Calculated properties

Si, Pt-N pair (PtSi–NSi), charge 0, spin 1/2, about C1 symmetry, nucleus: Si with 1 Pt at 2.34 Å and 3 Si at 2.35 to 2.40 Å, 2.34 Å from the atom with the most spin by PBEsol on HSE06 geometries (remark: this charge is never the stable one; the isotropic part lacks core polarization) => Si-29 contact hyperfine constant -26.1 MHz, ²⁹Si dipolar hyperfine coupling T (A∥ = a_iso + 2T) -5.65 MHz
beta-Si3N4, C-Al pair (CSi–AlSi), charge 0, spin 1/2, about C1 symmetry, nucleus: Si with 4 N at 1.72 to 1.74 Å, 1.72 Å from the atom with the most spin, the higher in isotropic coupling's size of 2 such by DD-PBE0 on HSE06 geometries (remark: the isotropic part lacks core polarization) => Si-29 contact hyperfine constant 31.2 MHz, ²⁹Si dipolar hyperfine coupling T (A∥ = a_iso + 2T) 0.62 MHz
beta-SiC, vacancy-O pair (VSi–OC), 3C polytype, charge -1, spin 1/2, about Cs symmetry, nucleus: Si with 4 C at 1.83 to 1.91 Å, 1.83 Å from the atom with the most spin, mean of 2 alike by DD-PBE0 on HSE06 geometries (remark: the isotropic part lacks core polarization) => Si-29 contact hyperfine constant 27.0 MHz, ²⁹Si dipolar hyperfine coupling T (A∥ = a_iso + 2T) 0.85 MHz